Calculated properties

Task: estimate the r²SCAN result for orthorhombic SrAuIn (Pnma, no. 62).
Answer: cell parameter a 7.739 angstrom, b-axis length 4.797 angstrom, c 8.501 angstrom, volumetric mass density 8.406 g/cm³, average nearest-neighbour interatomic distance 3.002 angstrom and minimum atomic pair distance r_min 2.881 angstrom

Task: estimate the r²SCAN result for Bi substituting for Ir in Cs2IrF2Br4 (C2/m) (1 in 4).
Answer: cell parameter a 12.88 angstrom, b-axis length 7.537 angstrom, c 7.627 angstrom, mean distance between the dopant and its 2 nearest neighbours 2.212 angstrom and relative change in volume per atom 2.285 %